{"compound": "K2CuBr2Cl", "space_group": "Cmcm", "method": "r2SCAN+rVV10", "cell volume per atom [Å³/atom]": 30.5}
{"compound": "monoclinic AgBr5Hg2", "space_group": "Cm, monoclinic", "method": "r2SCAN+rVV10", "silver 4d occupation number per atom": 9.9, "centroid of the occupied Ag 4d PDOS (E_VBM = 0) [eV]": -2.33, "mercury 5d occupation number per atom": 10, "centroid of the occupied Hg 5d PDOS (E_VBM = 0) [eV]": -6.36, "bromine 4p occupation number per atom": 5.5, "centroid of the occupied Br 4p PDOS (E_VBM = 0) [eV]": -2.33}
{"compound": "orthorhombic Au4Sb", "space_group": "Imma, orthorhombic", "method": "DFT (r2SCAN)", "⟨q_Bader⟩(Au) [e]": -0.15, "⟨q_Bader⟩(Sb) [e]": 0.62}
{"compound": "CsPaH2F8", "space_group": "P-3", "method": "DFT (r2SCAN)", "minimum hydrogen–fluorine bond distance d_min [Å]": 0.94, "minimum protactinium–fluorine bond distance d_min [Å]": 2.11, "minimum cesium–fluorine bond distance d_min [Å]": 3.11}